barium magnesium niobium oxide (Ba3MgNb2O9) [P-3m1], -1.2% uniaxial strain along [0001] / SevenNet-l3i5 (machine-learned potential) / elastic strain energy: 1.342 meV/atom / tension-positive uniaxial stress: -2.521 GPa
ordered In0.25Ga0.75Te0.5Se0.5 [P3m1], +1% biaxial strain in the (0001) plane / PBE+D3(BJ) / elastic strain energy: 1.285 meV/atom / average in-plane normal stress (+ tensile, − compressive): 0.783 GPa
MnCoPdNi [Pmmm], +1% biaxial strain in the (001) plane, other dimensions held / MACE-MPA-0 (machine-learned potential) / elastic strain energy: 2.530 meV/atom / average in-plane normal stress (+ tensile, − compressive): 3.074 GPa
CoPd [C2/m], -0.5% biaxial strain in the (100) plane / PET-OMat-S (machine-learned potential) / elastic strain energy: 0.538 meV/atom / average in-plane normal stress (+ tensile, − compressive): -1.246 GPa
ordered PtGe0.5Si0.5 [Pmc21], -1% biaxial strain in the (001) plane / MACE-MPA-0 (machine-learned potential) / elastic strain energy: 2.243 meV/atom / average in-plane normal stress (+ tensile, − compressive): -2.249 GPa
K2Si4O9 [P-1], -2.4% uniaxial strain along [100] / PBEsol / elastic strain energy: 2.003 meV/atom / tension-positive uniaxial stress: -1.410 GPa
ordered Mg0.75Cd0.25O [Pm-3m], -1.5% biaxial strain in the (111) plane / MACE-MPA-0+D3(BJ) (machine-learned potential) / elastic strain energy: 4.799 meV/atom / average in-plane normal stress (+ tensile, − compressive): -4.938 GPa
Cu2PbO2 [C2/c], +3.38% shear strain between [001] and [010] / PET-OMat-S (machine-learned potential) / elastic strain energy: 1.267 meV/atom / σ_shear: 0.738 GPa
Ge2Sb2Se2Te3 [Cm], +3% biaxial strain in the (001) plane / MACE-MPA-0 (machine-learned potential) / elastic strain energy: 11.43 meV/atom / average in-plane normal stress (+ tensile, − compressive): 1.862 GPa
Si2GeO6 [C2], +0.8% biaxial strain in the (001) plane / r2SCAN / elastic strain energy: 0.168 meV/atom / average in-plane normal stress (+ tensile, − compressive): 0.693 GPa
ordered Al0.75In0.25As [P-43m], +1% uniaxial strain along [110], other dimensions held / GFN1-xTB (tight binding) / elastic strain energy: 0.631 meV/atom / tension-positive uniaxial stress: 0.887 GPa
Ti2CS2 [I4/mmm], +1% biaxial strain in the (001) plane, other dimensions held / PBE+D3(BJ) / elastic strain energy: 3.784 meV/atom / average in-plane normal stress (+ tensile, − compressive): 3.648 GPa
Al2TaNbN4O2 [P1], -1.6% uniaxial strain along [100] / PET-OMat-S (machine-learned potential) / elastic strain energy: 1.257 meV/atom / tension-positive uniaxial stress: -1.503 GPa
TaWSe4 [Pmmn], +2% uniaxial strain along [001], other dimensions held / PBE+D3(BJ) / elastic strain energy: 3.978 meV/atom / tension-positive uniaxial stress: 3.187 GPa
ordered W0.5Mo0.5Te2, 2D form, +1.5% uniaxial strain in its plane, at right angles to a shortest lattice vector, other dimensions held / PET-OMat-S (machine-learned potential) / elastic strain energy: 1.956 meV/atom / uniaxial membrane stress (negative in compression): 1.167 N/m
HfZr2O6 [C2], -2.4% uniaxial strain along [100] / PBEsol / elastic strain energy: 1.752 meV/atom / tension-positive uniaxial stress: -0.857 GPa
marcasite-type ruthenium diarsenide [Pnnm], +3% biaxial strain in the (001) plane / PBE / elastic strain energy: 34.34 meV/atom / average in-plane normal stress (+ tensile, − compressive): 10.12 GPa
GeSi2N4 [Imma], +1.2% uniaxial strain along [100] / PBEsol / elastic strain energy: 2.043 meV/atom / tension-positive uniaxial stress: 6.313 GPa
copper iron tin sulphide (Cu2FeSnS4) [I-42m], +4.5% uniaxial strain along [110], other dimensions held / PET-OMat-S (machine-learned potential) / elastic strain energy: 13.04 meV/atom / tension-positive uniaxial stress: 4.361 GPa
NbTi3O8 [C2/m], -1% biaxial strain in the (001) plane / PBEsol / elastic strain energy: 2.040 meV/atom / average in-plane normal stress (+ tensile, − compressive): -2.917 GPa
HfMoSi2C4 [P3m1], -2% biaxial strain in the (0001) plane / PBE / elastic strain energy: 12.15 meV/atom / average in-plane normal stress (+ tensile, − compressive): -7.941 GPa
ordered W0.5Mo0.5STe [P3m1], +2.25% shear strain between [1-100] and [0001] / PBE+D3(BJ) / elastic strain energy: 0.810 meV/atom / σ_shear: 0.580 GPa
TaAl [P4/mmm], -1% uniaxial strain along [001] / PET-OMat-S (machine-learned potential) / elastic strain energy: 0.720 meV/atom / tension-positive uniaxial stress: -1.077 GPa
Pt2Pb7Sn [Cm], -0.5% biaxial strain in the (001) plane / PBEsol / elastic strain energy: 0.440 meV/atom / average in-plane normal stress (+ tensile, − compressive): -0.517 GPa